Within optB88-vdW, a neutral Sn-on-Te antisite in Sn2S2SeTe (space group P3m1) (under -0.75% of biaxial strain in the (0001) plane (on the ordered crystal's own axes), 24-atom cell) is found to have an electronic DOS in a window of about ±0.4 eV centered on the Fermi energy of 0.324 states/eV per atom.
PtPBr (space group P3m1) was studied in DFT (r2SCAN), where its electronic DOS in a window of about ±0.4 eV centered on the Fermi energy equals 0.086 states/eV per atom.
Substitutional chromium on the molybdenum site (Cr$_{Mo}$) (site 3 of 3) in ReMo$_3$S$_8$ (space group Pmm2) (1 in every 6 substituted) was studied in PBE+D3(BJ) (remark: doubtful), where its electronic DOS in a window of about ±0.4 eV centered on the Fermi energy equals 0.277 states/eV per atom.
ThSc3As4 (space group Pm-3m) was studied in r2SCAN+rVV10, where its electronic DOS in a window of about ±0.4 eV centered on the Fermi energy equals 0.281 states/eV per atom.
Within DFT-PBE, neutral interstitial C in Ti<sub>3</sub>CN<sub>2</sub> (space group #164) (24-atom cell) is found to have an electronic DOS in a window of about ±0.4 eV centered on the Fermi energy of 0.364 states/eV per atom.
Ga<sub>4</sub>As<sub>3</sub>N (space group #215) was studied in DFT-PBE (remark: doubtful), where its electronic DOS in a window of about ±0.4 eV centered on the Fermi energy equals 0.105 states/eV per atom.
Within DFT (LDA), CsCl-type MgY is found to have an electronic DOS in a window of about ±0.4 eV centered on the Fermi energy of 1.049 states/eV per atom.
Within DFT (r2SCAN), Sb on the Mo site in MoRe<sub>3</sub>S<sub>4</sub>Te<sub>4</sub> (space group #160) (1 in 4) is found to have an electronic DOS in a window of about ±0.4 eV centered on the Fermi energy of 0.265 states/eV per atom.
Ag<sub>3</sub>Pd (space group #221) was studied in DFT (LDA), where its electronic DOS in a window of about ±0.4 eV centered on the Fermi energy equals 0.270 states/eV per atom and its ΔH<sub>mix</sub> from the Fm-3m end members Ag and Pd equals -49.52 meV atom⁻¹.
Zr substituting for Hf (6-fold site) in Hf3Si2 (space group P4/mbm) (16.7% Zr) was studied in WC, where its electronic DOS in a window of about ±0.4 eV centered on the Fermi energy equals 0.682 states/eV per atom.
CoNiSi4 (space group R-3m) was studied in RPBE, where its electronic DOS in a window of about ±0.4 eV centered on the Fermi energy equals 0.193 states/eV per atom.
MnP-type nickel monosilicide (space group #62) was studied in DFT (r2SCAN), where its electronic DOS in a window of about ±0.4 eV centered on the Fermi energy equals 0.260 states/eV per atom.